{"formula": "uncovered (111) face of copper", "case": "Ga atom (in BrGa; bonded to Br, and to 3 Cu of the surface) of reacted GaBr3 (split into BrGa (on Cu) and 2 × Br (on Cu)), surface coverage 1.14 nm⁻²", "xc": "r2SCAN+rVV10", "remark": "other products may be lower", "Ga–Br bond length [Å]": 2.26, "shortest adsorbate–surface Ga–Cu distance [Å]": 2.39, "d_max(Ga–Cu) to the surface [Å]": 2.42, "z − z(top heavy atom of the adsorbate-free surface) [Å]": 1.9}